| Formula | Space group | Functional | Result |
|---|---|---|---|
| BiVO4 | Ama2, #40 | r2SCAN | formation energy per atom -2.05 eV per atom |
| AuSiNS | Pc | r2SCAN+rVV10 | D_calc 7.16 g cm⁻³; E_compound − E_competing phases 145 meV per atom; cohesive energy 4.73 eV per atom; Fermi-level density of states 0.22 per eV per atom |